formula  symmetry  theory  reflectance (450 nm) [%]  reflectance (550 nm) [%]  reflectance (633 nm) [%]  reflectance (650 nm) [%]
AlSc2Ge2  P4/mbm  r2SCAN  55  54  53  53
YPt6Cu6  Immm  r2SCAN  57  60  62  63
Sn2Ir2La  P4/nmm  r2SCAN  45  48  49  49
Ag3MgLa2  P-3m1  r2SCAN  46  56  60  61
In3AgPt12  P4/mmm  r2SCAN  59  66  66  65
Ag4NiY5  P4/mmm  r2SCAN  35  40  50  51
Pd5PbSi  P4/mmm  r2SCAN  57  62  63  64
Zn3Au9Ba  C2/m  r2SCAN  62  72  75  75
Zn9Au2Ba  I4_1/amd  r2SCAN  65  67  65  65
Ti3CuN  Cmcm  r2SCAN  47  50  55  57
InAg2Ca5  I4/mcm  r2SCAN  68  68  69  69
Rh3Fe3V2  Pmmm  r2SCAN  67  67  63  63
AgZr2Sc2  I4/mmm  r2SCAN  52  53  60  61
Pt4Pd3Sb  I4/mmm  r2SCAN  61  63  67  67
Zn3Ag4CaSr2  P-4m2  r2SCAN  73  72  75  76
Zn4AgTi  P6/mmm  r2SCAN  40  46  49  49
InIr2Mg3  Cmmm  r2SCAN  49  56  63  64
CoAsTe  P2_1/c  r2SCAN  54  53  51  51
PdRh2Fe  R-3m  r2SCAN  69  71  74  74
BaMg2PdAl  P4/mmm  r2SCAN  55  50  46  45
Zn10CuPt6  P-31m  r2SCAN  55  65  75  77
NiHg  Pm-3m  r2SCAN  51  32  45  48
Zn4Pt2Pd  I4/mmm  r2SCAN  49  54  61  63
In2Pd9Hf  P4/mmm  r2SCAN  62  65  57  57